Within r²SCAN+rVV10, the etch step (*N)2(*NH)Si(OH) + H2O(g) + NH3(g) → (*N)2Si(OH)2···*NH2 + NH3(g) (H2O adding across the Si-N back bond (to *NH), with NH3 as the proton's relay) on (0001)-oriented β-Si3N4 covered by NH2 and NH species at respective areal densities of 6.0 and 6.0 per nm² (in-plane cell area of 1.50 nm²) (remark: this method missed its lab check on barriers; a higher saddle may lie on the way; a lower path may exist; the saddle covers only a later part of the step; the saddle covers only part of the step) is found to have a reverse barrier (from the adsorbed products) of 0.99 eV.
The etch step *AlF2 + *O + HF(g) + HF(g) → *AlF2-F + *O-H + HF(g) (HF splitting its H-F bond over AlF2 and O, with a second HF as the proton's relay) on fluorinated α-Al2O3(0001), with 5.1 terminal F and 5.1 bridging F per nm² (1.37 nm² cell) was studied in HSE06-D3(BJ)//r²SCAN+rVV10 (remark: not checked against measurements; a barrierless path may exist; a higher saddle may lie on the way; the molecule first splits at other atoms; the product isn't quite the equation's; the saddle covers only a later part of the step; the saddle covers only part of the step), where its reverse barrier (from an intermediate) equals 0.24 eV.
Within LC-ωPBE, a Si dangling bond (backed by three O) near the interface of SiO2 on Si(001) (3.1 Å into the amorphous SiO2 from interface 1, total charge 0, reaction: Si• + NH3 → Si-NH2 + H) (remark: one path at one site in one model; the bonds that change differ from those named; the products have a lower arrangement; not checked against measurements) is found to have a reverse barrier of 0.51 eV.